- SrSc2O4 [Pnma]: r2SCAN V/N 12.5 A^3/atom
- tetragonal CdGa2GeAs4 [I-42m]: HSE06 calculated band gap Eg 0.91 eV